* gas-phase ligand exchange TaCp(CO)4 + AlH3 → TaH(CO)4 + AlH2Cp: ωB97M-V//ωB97X-D3(BJ) (remark: not checked against measurements) enthalpy of the singlet transition state for step 1 of 2 relative to the separated reactants at 298 K 68.1 kJ mol⁻¹
* the gas-phase ligand exchange IrCl3 + SiH2Cl2 → IrHCl2 + SiHCl3: CCSD(T)//ωB97X-D3(BJ) (remark: not checked against measurements; strong spin-orbit coupling is left out; its basis overbinds saddles with such heavy atoms, so the barrier is probably too low) H(TS) − H(separated reactants) at 298 K for triplet step 2 of 2 -74.5 kJ mol⁻¹
* the gas-phase protolysis MoCp2Cl2 + HI → MoCpCl2I + CpH: PW6B95-D3(BJ)//ωB97X-D3(BJ) (remark: the same calculation in ωB97M-V missed its lab check on activation energies) enthalpy of the singlet transition state for step 1 of 2 relative to the separated reactants at 298 K 89.4 kJ mol⁻¹
* the gas-phase ligand exchange NiCl2 + SiH2Cl2 → NiHCl + SiHCl3: PBE0-D3(BJ)//ωB97X-D3(BJ) (remark: not checked against measurements) H(TS) − H(separated reactants) at 298 K for triplet step 2 of 2 30.7 kJ mol⁻¹
* gas-phase ligand exchange between SiH2I2 and TiCl4 to form SiHClI2 and TiHCl3: CCSD(T)//ωB97X-D3(BJ) (remark: not checked against measurements; part of the path wasn't followed, so the barrier may be higher; its basis overbinds saddles with such heavy atoms, so the barrier is probably too low) enthalpy barrier at 298 K for the singlet channel relative to the free reactants 104.8 kJ mol⁻¹
* gas-phase ligand exchange Ni(CH2CHCH2)Cp + SiF4 → NiCpF + SiF3CH2CHCH2: ωB97M-V//ωB97X-D3(BJ) (remark: not checked against measurements) H(TS) − H(separated reactants) at 298 K for triplet step 1 of 2 93.5 kJ mol⁻¹
* oxygen-transfer redox reaction Pt(PF3)3(g) + N2O(g) → PtO(PF3)3(g) + N2(g): PW6B95-D3(BJ)//ωB97X-D3(BJ) (remark: the same calculation in ωB97M-V missed its lab check on activation energies; strong spin-orbit coupling is left out; a far lower saddle may exist) H(TS) − H(separated reactants) at 298 K for triplet step 2 of 2 230.0 kJ mol⁻¹
* gas-phase reaction Hf(CH3O)3Cp + SiH(OSiH3)3 → HfH(CH3O)2Cp + Si(OCH3)(OSiH3)3, second reactant: a molecular model of a hydride; surface modeled: silica: ωB97M-V//ωB97X-D3(BJ) (remark: not checked against measurements; DFT didn't confirm the whole path) enthalpy of the singlet transition state for step 1 of 2 relative to the separated reactants at 298 K -13.5 kJ mol⁻¹
* gas-phase ligand exchange between RhCl3 and Ga(CH3)3 to form Rh(CH3)Cl2 and Ga(CH3)2Cl: PBE0-D3(BJ)//ωB97X-D3(BJ) (remark: not checked against measurements; a ground state's spin is unsure) enthalpy of the singlet transition state for step 2 of 2 relative to the separated reactants at 298 K -114.7 kJ mol⁻¹
* gas-phase protolysis WH2Cp2 + PH3 → WH2(PH2)Cp + CpH: r2SCAN-D4//ωB97X-D3(BJ) (remark: the same calculation in ωB97M-V missed its lab check on activation energies) enthalpy of the singlet transition state for step 2 of 2 relative to the separated reactants at 298 K 166.9 kJ mol⁻¹
* gas-phase protolysis Ru(CH3)Cp(CO)2 + CH3OH → Ru(CH3O)Cp(CO)2 + CH4: ωB97M-V//ωB97X-D3(BJ) (remark: this method missed its lab check on activation energies) enthalpy of the singlet transition state for step 2 of 2 relative to the separated reactants at 298 K 67.4 kJ mol⁻¹
* reaction of Mo(CH2CHCH2)4 with HI to form Mo(CH2CHCH2)3I and CH3CHCH2 in the gas phase: r2SCAN-D4//ωB97X-D3(BJ) (remark: the same calculation in ωB97M-V missed its lab check on activation energies) enthalpy of the singlet transition state for step 2 of 2 relative to the separated reactants at 298 K 22.9 kJ mol⁻¹
* the gas-phase ligand exchange Co(CH2CHCH2)(CO)3 + SiCl4 → CoCl(CO)3 + SiCl3CH2CHCH2: PW6B95-D3(BJ)//ωB97X-D3(BJ) (ωB97X-V for some structures) (remark: not checked against measurements) enthalpy of the singlet transition state for step 2 of 2 relative to the separated reactants at 298 K 161.4 kJ mol⁻¹
* reaction of SiCl(NH2)3 with NH3 to form Si(NH2)4 and HCl in the gas phase: CCSD(T)//ωB97X-D3(BJ) (remark: the same calculation in ωB97M-V missed its lab check on activation energies) enthalpy of the singlet transition state for step 2 of 2 relative to the separated reactants at 298 K 4.7 kJ mol⁻¹
* gas-phase ligand exchange Ir(hfac)(CO)2 + Zn(C2H5)2 → Ir(C2H5)(CO)2 + Zn(C2H5)(hfac), hfac: hexafluoroacetylacetonate: PW6B95-D3(BJ)//ωB97X-D3(BJ) (remark: not checked against measurements; DFT didn't confirm the whole path; part of the path wasn't followed, so the barrier may be higher) enthalpy barrier at 298 K for the singlet channel relative to the free reactants 23.4 kJ mol⁻¹
* gas-phase ligand exchange Ta(N(CH3)2)5 + AlH(CH3)2 → TaH(N(CH3)2)4 + Al(N(CH3)2)(CH3)2: PW6B95-D3(BJ)//ωB97X-D3(BJ) (remark: not checked against measurements) enthalpy of the singlet transition state for step 2 of 2 relative to the separated reactants at 298 K -131.5 kJ mol⁻¹